{"compound": "W", "space_group": "Im-3m", "system": "I(i) diffusion, at the highest saddle for diffusion in three dimensions, I next to 8 W, host W displaced off the lattice sites", "method": "r2SCAN meta-GGA", "shortest I-W interatomic distance [Å]": 2.34, "I–vacancy distance (vacancy on the nearest ideal W site) [Å]": 1.63, "iodine hopping distance [Å]": 1.05}